DFT results

r2SCAN run on Al3 Ca2 Pt4 (Cmce) finished: enthalpy of formation = -1.11 eV atom⁻¹
r2SCAN run on Ca3Ag2Zn (P4/mmm) finished: enthalpy of formation = -0.26 eV atom⁻¹
r2SCAN run on Al2 Cu5 Pt1 (Pbam) finished: enthalpy of formation = -0.34 eV atom⁻¹
r²SCAN+U run on H1 Mn1 Ni1 O3 (Cmc2_1) finished: enthalpy of formation = -1.55 eV atom⁻¹
r2SCAN run on Cu1 F7 Sr2 (C2/c) finished: enthalpy of formation = -3.13 eV atom⁻¹
r²SCAN+rVV10 run on Ba2 Bi4 Ca3 (P2_1/c) finished: enthalpy of formation = -1.12 eV atom⁻¹
r2SCAN run on Hf2FeB2 (Cmmm) finished: enthalpy of formation = -0.64 eV atom⁻¹
r2SCAN run on LaAu2ZnGe (I-4m2) finished: enthalpy of formation = -0.62 eV atom⁻¹
r²SCAN+U run on Cs2 O5 V2 (C2/m) finished: enthalpy of formation = -2.38 eV atom⁻¹
r2SCAN run on B3 F12 Nd1 (P6_3/m) finished: enthalpy of formation = -3.42 eV atom⁻¹
r2SCAN run on Ca2 Ge1 Pt2 (Fdd2) finished: enthalpy of formation = -1.02 eV atom⁻¹
r2SCAN run on Mg1 Rh1 Sc4 (F-43m) finished: enthalpy of formation = -0.37 eV atom⁻¹
r²SCAN+rVV10 run on Cs1 I1 (Fm-3m) finished: enthalpy of formation = -1.76 eV atom⁻¹; vs lab value: Cs1 I1 (B2, Pm-3m): formation enthalpy = -346.6 kJ/mol, or -1.796 eV/atom (298.15 K)
r²SCAN+rVV10 run on S4 Sr1 Ta1 Tl1 (P2_1/m) finished: enthalpy of formation = -1.37 eV atom⁻¹
r²SCAN+rVV10 run on Hg1 O8 Pu1 S2 (C2/m) finished: enthalpy of formation = -1.76 eV atom⁻¹
r2SCAN run on Ba3 Cu2 Hg1 O6 (P4/mmm) finished: enthalpy of formation = -1.82 eV atom⁻¹
r²SCAN+rVV10 run on Ba4 Bi5 Sn2 (P2/m) finished: enthalpy of formation = -0.82 eV atom⁻¹
r2SCAN run on Ti9GaAl2 (P4/mmm) finished: enthalpy of formation = -0.29 eV atom⁻¹
r2SCAN run on Cd2 O4 Ra1 Rb2 (C2/m) finished: enthalpy of formation = -1.54 eV atom⁻¹
r²SCAN+U run on Ba1 Co2 O4 (Pmmn) finished: enthalpy of formation = -1.77 eV atom⁻¹
r2SCAN run on B2 Rh5 Sc2 Ti1 (P4/mbm) finished: enthalpy of formation = -0.94 eV atom⁻¹
r2SCAN run on F6 K1 Sc1 Sn1 (P3) finished: enthalpy of formation = -3.34 eV atom⁻¹
r2SCAN run on Np1 O6 Sr1 Ta1 (P-31c) finished: enthalpy of formation = -3.25 eV atom⁻¹
r2SCAN run on Mg2 N6 Nb3 Sc1 (C2/m) finished: enthalpy of formation = -1.40 eV atom⁻¹
r2SCAN run on Ca2Rh2In (P4/mbm) finished: enthalpy of formation = -0.55 eV atom⁻¹
r2SCAN run on Ir3 Y5 (P4/ncc) finished: enthalpy of formation = -0.83 eV atom⁻¹
r2SCAN run on NbIn2 (P4/mmm) finished: enthalpy of formation = -0.09 eV atom⁻¹
r2SCAN run on Ag2 K1 (P6_3/mmc) finished: enthalpy of formation = 0.01 eV atom⁻¹
r2SCAN run on K2 N2 O5 (P1) finished: enthalpy of formation = -1.01 eV atom⁻¹
r²SCAN+rVV10 run on C20H28Na2O26Zn (C2/m) finished: enthalpy of formation = -0.92 eV atom⁻¹
r2SCAN run on Ag3 Au2 Ba1 (P6/mmm) finished: enthalpy of formation = -0.35 eV atom⁻¹
r2SCAN run on Ba2 Ga2 Zn3 (C2/m) finished: enthalpy of formation = -0.32 eV atom⁻¹